Simulation summary

[DFT-PBEsol] In2GaAlS6 in R3: E_form = -0.68 eV/atom
[PBEsol+D3(BJ)] MgGeN2 in R3m: Voigt–Reuss–Hill shear modulus = 66.52 GPa, Young's modulus E in the Hill approximation = 172.0 GPa, elastic modulus C11 = 256.1 GPa, elastic modulus C12 = 95.40 GPa, elastic modulus C13 = 59.68 GPa, elastic modulus C33 = 304.3 GPa
[DFT-PBEsol] ZrTa3Si2 in Pmc21: volume = 16.6 Å^3/atom
[MACE-MPA-0 (machine-learned potential)] LuGaGe in Imma (remark: without LO-TO splitting): ω_max(Γ) = 232 cm-1
[DFT-PBEsol] ordered Zr0.5Ti0.5Cu in P4mm, (001) in-plane biaxial strain of +1%, no out-of-plane cell relaxation: calculated E_gap = 0.00 eV
[DFT-PBE] body-centered cubic Ni (remark: doubtful: the cell is unstable against strain in DFT): elastic modulus C11 = 145.0 GPa, elastic modulus C12 = 214.8 GPa, elastic modulus C44 = 153.6 GPa
[hybrid DFT (HSE06)] In2AlP2Sb in I-4m2: calculated smallest valence-to-conduction band gap at the same k-point = 1.012 eV
[SevenNet-l3i5 (machine-learned potential)] Hf4CN3 in Pm-3m: E_form = -1.64 eV/atom